Computed values

r²SCAN+D3(BJ) predicts that ZrTiSnTe$_{6}$ in P3m1 (remark: without LO-TO splitting) has a top zone-centre optical mode of 241 cm⁻¹.
BEEF-vdW predicts that Li$_{2}$H$_{6}$PtO$_{6}$ in P-3 (remark: without LO-TO splitting) has a top zone-centre optical mode of 3641 cm⁻¹.
SevenNet-0 (machine-learned potential) gives RuRhAu$_{2}$ in I-4m2 (remark: without LO-TO splitting) a top zone-centre optical mode of 149 cm⁻¹.
SevenNet-l3i5 (machine-learned potential) predicts that Sc$_{2}$ZnIn in P4/mmm (remark: without LO-TO splitting) has a top zone-centre optical mode of 167 cm⁻¹.